Computed values

Formula	Space group	Case	Functional	Remark	Specific surface energy [J/m²]
Co₂NiSi₆	I4/mmm	(100) face, 5.6 Å thick film	WC	doubtful: it includes the strain energy of another functional's geometry	1.94